DFT-PBEsol gives GaBiS₂Te in Imm2, No. 44 an atomic volume of 30.7 A^3/atom.

DFT-PBEsol predicts that cubic ReO3 in Pm-3m (+1% biaxial strain in the (110) plane) (remark: without LO-TO splitting) has a highest-frequency Γ mode without LO–TO splitting of 717 1/cm.

DFT-PBEsol gives MnCoAl2 in P4/mmm (-2.4% biaxial strain in the (110) plane) an atomic volume of 11.5 A^3/atom.

DFT-PBEsol gives rutile SnO2 in P42/mnm (+1% biaxial strain in the (001) plane) a lowest ω_opt(Γ) (< 0 if imaginary) of 112.7 1/cm.